Computed values

the reaction SiH2F* → SiH2* + F* on Mo(321) by rev-vdW-DF2 (remark: this method missed its lab check) -> transition-state energy relative to the adsorbed reactant 0.67 eV
cyclo[C(CHCH2)CHCHCHCH]* + * → cyclo[C(CHCH)CHCHCHCH]* + H* over Ru(0001) by rev-vdW-DF2 (remark: this method missed its lab check) -> transition-state energy relative to the adsorbed reactant 0.42 eV
CH2CCH2* → CH2CCH* + H* on Ir(211) by r²SCAN+rVV10//rev-vdW-DF2 (remark: the same calculation in rev-vdW-DF2 missed its lab check) -> transition-state energy relative to the adsorbed reactant 0.41 eV, transition-state energy relative to the gas-phase reactant -2.94 eV
cyclo[CH(O)CH2CH2CHCHCH]* + * → cyclo[CH(O)CH2CHCHCHCH]* + H* over Rh(111) by r²SCAN+rVV10//rev-vdW-DF2 (remark: the same calculation in rev-vdW-DF2 missed its lab check; the slab's lower magnetic state isn't used) -> transition-state energy relative to the adsorbed reactant 0.47 eV